Calculated properties

| formula | space group | case | lab value | theory | remark | result |
|---|---|---|---|---|---|---|
| NaScAg2P2 | P-62m | - | - | PBE | - | computed band gap 0.00 eV |
| BaCu3Ga4 | #123 | Co on the Cu site (8-fold site), 16.7% Co doping | - | PBE | - | lattice constant a 4.290 Å; lattice constant c 8.306 Å; mean distance from the doped site to its 8 nearest neighbours 2.480 Å; change in volume per atom -1.708 % |
| CoPt3Al6 | #156 | neutral Al vacancy (site 1 of 6), periodic cell with 30 atoms | - | PBEsol | - | density of states within about 0.4 eV of the Fermi level 0.425 states/eV per atom |
| PdNi | C2/m | (001) surface, 8.6 Å film | - | PBEsol | - | surface energy 2.08 J/m2 |
| Pb4Te3Se | Pm-3m | - | - | r²SCAN | doubtful: the cell and its end members may not have kept one structure | energy of mixing from PbTe and PbSe in the Fm-3m structure 24.52 meV/atom |
| K2Ag4Cl4IBr | Pm | - | - | PBEsol | - | density 4.096 g/cm³; mean distance to the nearest neighbour 2.698 Å; lattice constant a 6.723 Å; lattice constant b 5.655 Å; lattice constant c 9.703 Å; β of the conventional cell 109.4 ° |
| In3Ga3AsPSb4 | Cm | - | - | MACE-MPA-0+D3(BJ) (machine-learned potential) | - | energy of formation -0.11 eV/atom |
| SrPtAs | P63/mmc | - | a = 4.246, c = 8.967 Å (modified Ni2In type) | PBE | - | lattice constant a 4.295 Å; lattice constant c 9.099 Å; density 8.169 g/cm³; mean distance to the nearest neighbour 2.775 Å; shortest distance between two atoms 2.480 Å |
| HfO2 | - | (100) film, about 10 Å thick, with Se for the outermost O | - | LAK | - | ionization energy 5.95 eV |
| SrCaCd4Sb4 | C2/m | (010) surface, 9.4 Å film | - | PET-MAD-S 1.6 (machine-learned potential) | - | surface energy 0.57 J/m2 |
| MgSn4GeO6 | #25 | - | - | rVV10 | - | energy of formation -1.56 eV/atom |
| HZO | #11 | (010) surface, film thickness 5.4 Å | - | SevenNet-l3i5+D3(BJ) (machine-learned potential) | - | surface energy 1.90 J/m2 |
| dimanganese phosphide | #189 | (10-10) surface, film thickness 10.4 Å | - | PBEsol | - | work function 4.42 eV |
| Mg10AlIn3 | #8 | - | - | LDA | doubtful: it includes the strain energy of another functional's geometry | energy of mixing from Mg5In2 and Mg5Al2 in the C2/m structure 0.607 meV/atom |
| CdZnAl4O8 | C2/m | - | - | MACE-MPA-0 (machine-learned potential) | - | shear modulus (Hill average) 84.64 GPa; Young's modulus (Hill average) 220.5 GPa; highest zone-centre vibration of the computed cell 704.3 cm⁻¹ |
| SiGe | #156 | P on the Ge site, substitution level 1/18 | - | HSE06 | doubtful: the step to a band edge, which was taken from another method's bands, may not hold here | computed gap between filled and empty levels 0.067 eV |